Calculated properties

## a 2-atom Fe cluster on TiN(111), with a full layer of O in the places of the next N, unreacted with the surface
r2SCAN+rVV10 results
remark: this method missed its lab check; an idealized termination
energy of the heaped or upright form less the flat-lying form: 0.63 eV

## In_6 on hydroxylated monoclinic HfO2(-111), terminal OH density 2.3 nm⁻², bridging OH density 2.3 nm⁻², unreacted with the surface
rev-vdW-DF2 results
remark: the same calculation in r2SCAN+rVV10 missed its lab check; the flat form isn't level
energy of the heaped or upright form less the flat-lying form: -0.48 eV

## a 6-atom Pd cluster on a free monolayer of MoS2, with one top S in 16 missing, unreacted with the surface
r2SCAN+rVV10 results
remark: this method missed its lab check; the flat form isn't level
energy of the heaped or upright form less the flat-lying form: -0.81 eV

## 3-atom Zn cluster on bare β-Si3N4(0001), unreacted with the surface
rev-vdW-DF2 results
remark: the same calculation in r2SCAN+rVV10 missed its lab check; the surface is metastable, as it has a lower form
energy of the heaped or upright form less the flat-lying form: 1.98 eV